DFT results

ScSbS [P4/nmm] by LAK (remark: doubtful) => D(E) averaged from about 0.4 eV below to about 0.4 eV above EF 0.052 states/eV per atom